Calculated properties

crystal  symmetry  case  lab value  functional  remark  result
Ag at the Σ3 (112)[1-10] symmetric tilt grain boundary (coherent twin) in bcc Mo  -  substituting for Mo, 8.22 solute atoms per nm²  -  LAK + Landauer transport  the same calculation in r2SCAN missed its lab check on pure metals' clean boundaries; the solute changed the boundary's structure; may not be converged  added area-specific resistance vs. the undoped boundary 0.413 fΩ m²; ASR (area-specific resistance) 1.09 fΩ m²; electron reflection coefficient R (mean) 55.6 %; ballistic Landauer conductance per unit area 0.5109 ×10¹⁵ S/m²
a free-standing (100) film of 8 cation layers cut from rock salt (Fm-3m) MgO  -  2×2 cell, with 2 NH3 taken up on each face per 35 Å² cell  -  LDA on r2SCAN+rVV10 geometries  not checked against measurements; sensitive to the arrangement of H  absolute difference in E_vac between the top and bottom surfaces 0.00 eV
gas-phase dissociative electron attachment e⁻ + Ru(allyl)I(CO)3 → Ru(allyl)(CO)3 + I⁻  -  -  -  r2SCAN-D4//ωB97X-D3(BJ)  not checked against measurements  0 K thermochemical threshold energy -0.65 eV
baddeleyite-type hafnium dioxide  -  Cu-for-Hf substitution (CuHf), spin magnetic moments of 1 and 2 μB in charge states 0 and -1, respectively, metastable in charge state 0  -  r2SCAN + one-dimensional multiphonon theory with HSE06 coupling  the same atoms are lower as another defect; may be a broken-symmetry spin state; the spin is unsure; the host also self-traps holes; from an extrapolated curve; other routes probably dominate; such values missed their lab check badly, and real capture can be far faster  hole-capture cross section of the -1 charge state at 300 K, direct multiphonon process 1.3e-17 cm²
first transition state in the aqueous oxidation of the Si-Si bond of SiH(GeH3)2-SiH3 (a cluster model of SiGe) by HO2⁻  -  3 further explicit waters, etchant at 1 mol/L, multistep oxidation; at this point: Si-O forms  -  B3LYP-D4/C-PCM  -  internuclear distance of the scissile Si–Si bond to the leaving group 2.341 Å; magnitude of the imaginary wavenumber 53 cm⁻¹
Ca-doped m-HfO2 (P21/c), 3.12 cat% Ca, with 1.56% compensating O vacancies  -  epitaxial constraint: polar phase (001), biaxial strain +2%, orientation of lowest energy for this phase, 1 SQS, Hf31CaO63  -  r2SCAN+rVV10  -  average AIM (Bader) charge of Ca 1.57 e; average AIM (Bader) charge of Hf 2.72 e; average AIM (Bader) charge of O -1.36 e
3C-silicon carbide  F-43m  -  a = 4.359 Å (β (fcc))  r2SCAN  -  length of lattice vector a 4.354 Å
aluminum nitride  P63mc  ordered alloy with S on 1 of 8 N sites, wurtzite phase, neutral Al8N7S cell with P3m1 symmetry, under uniaxial tensile stress in the [0001] direction  -  PBEsol  -  true axial stress σt under 12.8% tensile strain 29.6 GPa; true axial stress σt under 13.1% tensile strain 29.6 GPa; true axial stress σt under 13.4% tensile strain 28.7 GPa; true axial stress σt under 15% tensile strain 21.1 GPa
Ru(0001) (clean surface)  -  Si atom (in C3H9Si; bonded to 3 C, and to 3 Ru of the surface) of reacted SiHMe3 (split into C3H9Si (on Ru) and H (on Ru)), adsorbate coverage of 0.99 per nm²  -  RPBE ΔSCF on r2SCAN+rVV10 geometries  not checked against measurements; other products may be lower  core-level Si 2p3/2 binding-energy shift (relative to Si bonded to H and 3 C in gaseous SiHMe3, after adding the adsorbate-free surface's work function) -1.38 eV
breaking of the Si-C bond by H2O attack on Si(CH3)2(OH)-CH3 (a molecular model of low-k organosilicate) in aqueous media  -  3 further explicit waters, in pure water, dissociative path  -  LC-ωPBE-D3(BJ)/SMD//B3LYP-D4  this method missed its lab check; no saddle was found, so a constrained structure stands in for it  Gibbs free energy of TS2 (Si–O bond formation and 3 H transfers) relative to the separated reactants at 25 °C 124.7 kJ/mol
Cu2O  Pn-3m  Si on Cu's site  -  HSE06  spin-orbit coupling matters here, and is left out; a charge may not be stable  (+2/+1) defect level above the top of the valence band 0.02 eV; (+2/+1) defect level below the bottom of the conduction band 2.01 eV
the gas-phase dissociation CF2=C=CF2 → C3F3 + F  -  parent molecule: tetrafluoroallene  -  PBE0-D3(BJ)//ωB97X-D3(BJ)  not checked against measurements  bond strength (BDE, 0 K) 4.98 eV
gaseous HfOF2  -  name: difluorooxohafnium  -  B2GP-PLYP-D3(BJ)//ωB97X-D3(BJ)  not checked against measurements  IP_vert 11.22 eV; adiabatic IE 10.38 eV; electron affinity at the fixed neutral geometry 1.85 eV; adiabatic electron affinity (AEA) 1.94 eV; VDE of the anion 2.03 eV
product complex (PC) for the silylation Nb(CH3O)5(g) + SiH4(g) → Nb(CH3O)4(SiH3)(g) + CH3OH(g)  -  singlet state  -  ωB97X-D3(BJ)  -  ΔS(298 K, 1 bar) relative to separated reactants -146.9 J/(mol K); Hirshfeld charge of the first reactant fragment 0.08 e
amorphous In-Ga-Zn-O (In:Ga:Zn = 5:1:6)  -  In atom (bonded to 6 O; 2.61 Å from the defect) at interstitial H (charge -1; as a hydroxyl; nearest metals Zn at 2.4 Å, In at 2.6 Å, In at 2.8 Å, In at 2.9 Å and In at 3.1 Å)  -  LAK on r2SCAN geometries  such values missed their lab check, which had only other elements; a learned potential made the glass; metals trap two of the electrons, and in HSE06 such forms are almost never as stable as charge +1; includes a lasting rearrangement of the glass  QCC C_Q for In-115 -256 MHz
CaPdPb  P-62m  r2SCAN-optimized geometry  -  r2SCAN + spin-orbit coupling + Boltzmann transport with a constant relaxation time  the same calculation in r2SCAN missed its lab check on Hall coefficients for a constant mean free path  ordinary low-field Hall coefficient RH for B ∥ a at 295 K (negative for electrons) 5.60 ×10⁻¹⁰ m³/C; low-field ordinary Hall coeff. (295 K, B ∥ c, n-type negative) 11.4 ×10⁻¹⁰ m³/C; direction-averaged ordinary low-field Hall coefficient RH at 295 K (negative for electrons) 7.52 ×10⁻¹⁰ m³/C